Computed values

Experimentally, ZnO (P63mc) has an ionisation energy of 7.3 eV (n-type, photoelectric emission).
Q: What does PBEsol give for the body-centered tetragonal zinc oxide (100) surface (5.5 Å thick film)?
A: The ionization potential is 5.5 eV.

When Nb2O5 (phase not stated) is measured, the ionisation energy is 7.79 eV.
Q: What does LDA give for the R-niobium pentoxide (100) surface (12.9 Å thick film)?
A: The ionization potential is 6.1 eV.

Task: estimate the PBEsol result for the AlBSb₂ (112̄0) surface (space group R3m, rhombohedral) (8.0 Å thick film).
Answer: ionization potential 4.8 eV

Q: What does PBE+D3(BJ) give for the Ga₄AlP₄As (100) surface (space group Imm2, orthorhombic) (3.9 Å thick film)?
A: The ionization potential is 5.6 eV.

Q: What does PBE+D3(BJ) give for the In₂AlP₃ (010) surface (space group Imm2, orthorhombic) (12.2 Å thick film)?
A: The ionization potential is 5.2 eV.

Q: What does PBEsol give for the ilmenite lithium niobate (0001) surface (9.4 Å thick film)?
A: The ionization potential is 6.8 eV.

Task: estimate the revPBE+D3(BJ) result for the calcium magnesium silicide (010) surface (space group Pnma, orthorhombic) (8.8 Å thick film).
Answer: ionization potential 3.4 eV

In experiments on SiO2 (amorphous), the ionisation energy is 9.4 eV.
Task: estimate the PBE result for the (0001) surface of alpha-quartz SiO2 (space group P3121) (9.2 Å film).
Answer: ionization potential 8.4 eV

Task: estimate the PBE result for the MgCdZn₂O₄ (112̄0) surface (space group P3m1, trigonal) (6.7 Å thick film).
Answer: ionization potential 5.7 eV

When CdS (phase not stated) is measured, the ionisation energy is 6.7 eV (single crystal, (110) face, 1x1 surface).
Q: What does WC give for the zinc-blende cadmium sulfide (110) surface (10.3 Å thick film)?
A: The ionization potential is 6.0 eV.

Task: estimate the PBE result for the Ga₅P₃As₂ (100) surface (space group I4̄m2, tetragonal) (4.0 Å thick film).
Answer: ionization potential 5.3 eV

Task: estimate the PBE+D2 result for the Al₂CS (112̄0) surface (space group R3m, rhombohedral) (6.9 Å thick film).
Answer: ionization potential 4.8 eV

Q: What does LDA give for the wurtzite copper(I) chloride (112̄0) surface (7.4 Å thick film)?
A: The ionization potential is 5.5 eV.

Task: estimate the PBEsol result for the InYAl₂N₄ (112̄0) surface (space group P3m1, trigonal) (5.1 Å thick film).
Answer: ionization potential 4.1 eV

Q: What does LDA give for the Ga₃InN₄ (010) surface (space group Cm, monoclinic) (8.3 Å thick film)?
A: The ionization potential is 5.8 eV.

Q: What does rev-vdW-DF2 give for a sheet of alpha-PtO2 (space group P-3m1) (3 layers)?
A: The ionization potential is 7.2 eV.

Q: What does PBE0@PBE give for an isolated sheet of Hf₂ZrSe₆ (space group C2/m, monoclinic) (3-layer)?
A: The ionization potential is 6.2 eV.

Task: estimate the r²SCAN result for the Sc₄AlN₅ (010) surface (space group Immm, orthorhombic) (8.9 Å thick film).
Answer: ionization potential 3.8 eV

Q: What does LDA give for an isolated sheet of Pt₃Se₂S₄?
A: The ionization potential is 6.3 eV.

Q: What does PBE give for the InAlP₂ (112̄0) surface (space group R3m, rhombohedral) (8.0 Å thick film)?
A: The ionization potential is 5.4 eV.

Q: What does MS2 give for the tetragonal silicon disulfide (110) surface (space group I4̄2d, tetragonal) (11.4 Å thick film)?
A: The ionization potential is 7.0 eV.

Task: estimate the PBE result for the Sr₂FeH₆ (111) surface (space group Fm3̄m, cubic) (8.6 Å thick film) (remark: doubtful).
Answer: ionization potential 2.4 eV

Task: estimate the LDA result for the zirconia (100) surface (space group P4₂/nmc, tetragonal) (5.4 Å thick film).
Answer: ionization potential 5.3 eV

In experiments on the (110) surface of GaAs (F-43m), the ionisation energy is 5.56 eV (single crystal, (110) face, cleaved surface, photoelectric yield).
Q: What does PBE give for the zinc-blende gallium arsenide (110) surface (space group F4̄3m, cubic) (6.1 Å thick film)?
A: The ionization potential is 5.0 eV.